First-principles data

SevenNet-0 (machine-learned potential) predicts that the (0001) face of Sn2Cr (P6422) (12.4 Å thin film) has a surface energy per unit area of 0.30 J/m².
PET-OMat-S (machine-learned potential) predicts that the (11-20) face of ordered Sc0.5Al0.5N (R3m) (8.1 Å thin film) has a surface energy per unit area of 1.40 J/m².
r²SCAN gives the (001) face of TaZr2C2N (I4/mmm) (20.5 Å thin film) a surface energy per unit area of 1.75 J/m².
RPBE predicts that the (11-20) face of ordered Ta0.5Nb0.5C (P-6m2) (4.5 Å thin film) (remark: doubtful: it includes the strain energy of another functional's geometry) has a surface energy per unit area of 2.51 J/m².
PBEsol gives the (100) face of Al3Ni2Pt (Cmmm) (4.1 Å thin film) a surface energy per unit area of 1.69 J/m².
PBE gives the (110) face of B2 AuY (Pm-3m) (5.1 Å thin film) a surface energy per unit area of 0.94 J/m².
MACE-MPA-0 (machine-learned potential) predicts that the (110) face of L1₀-ordered AgAu (10.3 Å thin film) has a surface energy per unit area of 0.83 J/m².
PBE predicts that the (11-20) face of NaGeN (P63mc) (6.2 Å thin film) has a surface energy per unit area of 0.77 J/m².